Computed values

## Hg₂Cd₅S₇ (space group I-4m2, No. 119)
r2SCAN results
effective mass of electrons: 0.12 mₑ

## C₅₀H₄₈N₆O₂ (space group P-1, No. 2)
SCC-DFTB+LJ (tight binding) results
remark: doubtful
effective mass of electrons: 6.24 mₑ

## Pb₂Mg₆Se₇S (space group Cm, No. 8)
MS0 results
effective mass of electrons: 0.31 mₑ

## Cs2Rb2NiPdSe4 (space group Pmm2)
PBEsol results
effective mass of electrons: 0.92 mₑ

## ilmenite nickel titanium oxide (space group R-3, No. 148), at 8 GPa
r2SCAN results
effective mass of electrons: 1.91 mₑ

## C₂₈H₂₆Ge₂ (space group P-1, No. 2)
GLLB-SC results
effective mass of electrons: 3.75 mₑ

## Ga₃B₂As₅ (space group Imm2, No. 44)
PBEsol results
effective mass of electrons: 0.30 mₑ

## C₈H₆BrN₃O₂ (space group P-1, No. 2), +2.4% biaxial strain in the (001) plane, other dimensions held
r²SCAN+rVV10 results
remark: doubtful
effective mass of electrons: 5.47 mₑ